Computed values

compound, symmetry, method, result
rhombohedral LiScHf2O6, R3, DFT-PBEsol, shear modulus (Hill average) 83.18 GPa; Young's modulus (Hill average) 210.1 GPa; elastic constant C11 267.7 GPa; elastic constant C12 108.3 GPa; elastic constant C13 88.01 GPa
trigonal GaAl2Bi3, P3m1, PET-OMat-S (machine-learned potential), shear modulus (Hill average) 20.73 GPa; Young's modulus (Hill average) 52.47 GPa; elastic constant C11 69.14 GPa; elastic constant C12 23.71 GPa; elastic constant C13 19.03 GPa; elastic constant C33 73.99 GPa
rhombohedral Cd4La3LuPd8, R-3m, PET-OMat-S (machine-learned potential), shear modulus (Hill average) 25.37 GPa; Young's modulus (Hill average) 67.89 GPa; elastic constant C11 128.4 GPa; elastic constant C12 68.95 GPa; elastic constant C13 50.27 GPa; elastic constant C33 72.44 GPa
C26H26Br2N2Te3, P-1, r2SCAN+D3(BJ), shear modulus (Hill average) 4.54 GPa; Young's modulus (Hill average) 11.91 GPa; Poisson's ratio (Hill average) 0.311
CdZrO3, Pnma, MACE-MPA-0 (machine-learned potential), shear modulus (Hill average) 64.94 GPa; Young's modulus (Hill average) 171.8 GPa; Poisson's ratio (Hill average) 0.323; longitudinal speed of sound in a polycrystal 6.251 km/s; transverse speed of sound in a polycrystal 3.197 km/s; elastic Debye temperature 451.7 K
HfTiMo2Si8, P2, SevenNet-0 (machine-learned potential), shear modulus (Hill average) 52.78 GPa; Young's modulus (Hill average) 144.0 GPa; Poisson's ratio (Hill average) 0.364; longitudinal speed of sound in a polycrystal 6.328 km/s; transverse speed of sound in a polycrystal 2.927 km/s; elastic Debye temperature 403.1 K
monoclinic Ti2CdBr4, C2/m, SOGGA, shear modulus (Hill average) 10.96 GPa; Young's modulus (Hill average) 27.08 GPa; Poisson's ratio (Hill average) 0.236; longitudinal speed of sound in a polycrystal 2.606 km/s; transverse speed of sound in a polycrystal 1.532 km/s; elastic Debye temperature 168.9 K
Sc4RhPd2Ga, R-3m, MACE-MPA-0 (machine-learned potential), shear modulus (Hill average) 38.86 GPa; Young's modulus (Hill average) 102.7 GPa; elastic constant C11 153.3 GPa; elastic constant C12 74.19 GPa; elastic constant C13 61.20 GPa; elastic constant C33 164.1 GPa
tetragonal Mn2ZnGa, I4/mmm, PET-OMat-S (machine-learned potential), shear modulus (Hill average) 39.51 GPa; Young's modulus (Hill average) 103.3 GPa; highest zone-centre vibration of the computed cell 262.3 cm⁻¹; Poisson's ratio (Hill average) 0.307
CuInSn2O6, R3, MACE-MPA-0 (machine-learned potential), shear modulus (Hill average) 45.86 GPa; Young's modulus (Hill average) 121.2 GPa; elastic constant C11 236.7 GPa; elastic constant C12 122.6 GPa; elastic constant C13 65.69 GPa; elastic constant C33 122.0 GPa
rhombohedral NaAg2YCl6, R3, MACE-MPA-0 (machine-learned potential), shear modulus (Hill average) 6.70 GPa; Young's modulus (Hill average) 18.55 GPa; elastic constant C11 37.03 GPa; elastic constant C12 23.14 GPa; elastic constant C13 20.85 GPa; elastic constant C33 35.37 GPa
orthorhombic ordered PbS0.6Se0.4, Immm, DFT-PBEsol, shear modulus (Hill average) 31.69 GPa; Young's modulus (Hill average) 80.28 GPa; Poisson's ratio (Hill average) 0.267; longitudinal speed of sound in a polycrystal 3.529 km/s; transverse speed of sound in a polycrystal 1.990 km/s